Simulation summary

Re on W's site in amorphous Ni55W45, mean over sites by RPBE on r²SCAN geometries (remark: the same calculation in r2SCAN missed its lab check; a learned potential made the glass; only 1 site gave a value; sites were chosen for an easy hop of the host's atom) -> excess activation energy of vacancy-mediated hopping over W's own (hop barrier difference less vacancy binding) 0.12 eV
Zr on W's site in amorphous W64B20N16, mean over sites by RPBE on r²SCAN geometries (remark: not checked against measurements; a learned potential made the glass; other atoms move most in some hops; some hops end in hardly any well; some hops differ from the host atom's; sites were chosen for an easy hop of the host's atom) -> excess activation energy of vacancy-mediated hopping over W's own (hop barrier difference less vacancy binding) -1.08 eV
Au on W's site in amorphous Ni55W45, mean over sites by RPBE on r²SCAN geometries (remark: the same calculation in r2SCAN missed its lab check; a learned potential made the glass; only 1 site gave a value; sites were chosen for an easy hop of the host's atom) -> excess activation energy of vacancy-mediated hopping over W's own (hop barrier difference less vacancy binding) -0.94 eV